Computed values

crystal & symmetry & case & functional & remark & result \\
\hline
V$_{2}$Se$_{3}$ & R-3c, no. 167 & - & HSE06 & not the ground state; doubtful & lowest zone-center optical phonon frequency (negative if imaginary) 63.66 cm⁻¹ \\
Na$_{2}$PbCdCl$_{6}$ & R3, no. 146 & +1% [1-100] uniaxial strain & HSE12 & - & calculated lowest direct band-gap energy E$_{dir}$ 5.143 eV \\
Lu$_{4}$SnN$_{2}$S & P-6m2, no. 187 & - & HSEsol & - & density of states within about 0.2 eV of the Fermi energy 0.237 states/eV per atom \\
YLuO$_{3}$ & R32, no. 155 & - & PBEsol & - & ΔH$_{f}$ -3.59 eV atom⁻¹ \\